Computed values

At the r2SCAN level, WPtGe [Pnma] (remark: doubtful: the cell's symmetry or starting geometry may have kept it from a lower structure) shows a density of 16.44 g/cm³, a mean distance to the nearest neighbour of 2.467 Å, a lattice constant a of 5.883 Å, a lattice constant b of 4.141 Å, a lattice constant c of 7.488 Å and a mean distance from the W site to its 15 nearest neighbours of 2.967 Å. At the HSE06 level, ordered Mg<sub>0.25</sub>Hg<sub>0.25</sub>Zn<sub>0.5</sub>Te [Ama2] shows a density of 5.673 g/cm³, a mean distance to the nearest neighbour of 2.698 Å, a lattice constant a of 8.967 Å, a lattice constant b of 8.972 Å and a lattice constant c of 12.61 Å. According to r2SCAN+rVV10, Ga<sub>2</sub>PN [Amm2] has a density of 4.565 g/cm³, a mean distance to the nearest neighbour of 1.949 Å, a lattice constant a of 3.599 Å, a lattice constant c of 6.106 Å and a mean distance from the Ga site to its first shell of neighbours of 1.897 Å. At the r2SCAN level, ordered Ba<sub>0.5</sub>Sr<sub>0.5</sub>InSb [P-3m1] shows a density of 5.515 g/cm³, a mean distance to the nearest neighbour of 3.139 Å, a lattice constant a of 4.700 Å, a lattice constant c of 10.99 Å and a mean distance from the In site to its 3 nearest neighbours of 2.986 Å. According to r2SCAN, Ge<sub>3</sub>Si<sub>4</sub>C<sub>3</sub> [Cm] (at 4 GPa) has a density of 4.378 g/cm³, a mean distance to the nearest neighbour of 1.999 Å and a change in volume of -2.735 %. At the r2SCAN level, LaZr<sub>2</sub>Pd<sub>2</sub> [I4/mmm] shows a density of 7.501 g/cm³, a mean distance to the nearest neighbour of 2.868 Å, a lattice constant a of 4.678 Å, a lattice constant c of 10.81 Å and a mean distance from the Pd site to its 5 nearest neighbours of 2.701 Å. According to PBEsol, Cr<sub>3</sub>AgSe<sub>8</sub> [C2/m] has a density of 5.540 g/cm³, a mean distance to the nearest neighbour of 2.262 Å, a lattice constant a of 10.30 Å, a lattice constant b of 6.978 Å, a lattice constant c of 7.473 Å and a β of the conventional cell of 90.89 °. According to PBEsol, B6As5Sb [Cm] has a density of 5.419 g/cm³, a mean distance to the nearest neighbour of 2.075 Å, a lattice constant a of 17.85 Å, a lattice constant b of 3.433 Å, a lattice constant c of 5.953 Å and a β of the conventional cell of 109.4 °. At the PBEsol level, RbKAs6 [I422] shows a density of 3.642 g/cm³, a mean distance to the nearest neighbour of 2.586 Å, a lattice constant a of 7.437 Å, a lattice constant c of 9.465 Å and a mean distance from the As site to its first shell of neighbours of 2.263 Å. According to r2SCAN, Ni<sub>3</sub>AuAl<sub>2</sub> [P6/mmm] has a density of 8.190 g/cm³, a mean distance to the nearest neighbour of 2.457 Å, a lattice constant a of 5.048 Å, a lattice constant c of 3.923 Å and a mean distance from the Al site to its 9 nearest neighbours of 2.601 Å. According to PBEsol, Nb<sub>2</sub>Ga<sub>3</sub> [Cmcm] has a density of 8.147 g/cm³, a mean distance to the nearest neighbour of 2.518 Å, a lattice constant a of 3.327 Å, a lattice constant b of 24.42 Å, a lattice constant c of 3.963 Å and a mean distance from the Nb site to its first shell of neighbours of 2.878 Å. At the r2SCAN level, InLaPd2 [R-3m] shows a density of 8.664 g/cm³, a mean distance to the nearest neighbour of 2.832 Å, a lattice constant a of 4.673 Å, a lattice constant c of 14.18 Å and a mean distance from the In site to its 6 nearest neighbours of 2.774 Å. According to PBEsol, MnRu<sub>3</sub>Ge<sub>4</sub> [R3] has a density of 9.724 g/cm³, a mean distance to the nearest neighbour of 2.442 Å, a lattice constant a of 6.775 Å, a lattice constant c of 8.360 Å and a mean distance from the Mn site to its 13 nearest neighbours of 2.737 Å. At the PBEsol level, NbWRh<sub>6</sub> [P-3m1] shows a density of 13.23 g/cm³, a mean distance to the nearest neighbour of 2.666 Å, a lattice constant a of 5.452 Å, a lattice constant c of 8.718 Å and a mean distance from the Rh site to its 12 nearest neighbours of 2.706 Å. According to r2SCAN, AgGaSeSO<sub>8</sub> [C2/m] (C2/m order with 0% unlike pairs) has a density of 4.503 g/cm³, a mean distance to the nearest neighbour of 1.661 Å, a lattice constant a of 16.30 Å, a lattice constant b of 5.284 Å, a lattice constant c of 8.040 Å and a β of the conventional cell of 117.5 °. According to r2SCAN, ScPdLiAl [I-4m2] has a density of 4.814 g/cm³, a mean distance to the nearest neighbour of 2.748 Å, a lattice constant a of 4.488 Å, a lattice constant c of 6.348 Å and a mean distance from the Pd site to its 8 nearest neighbours of 2.748 Å.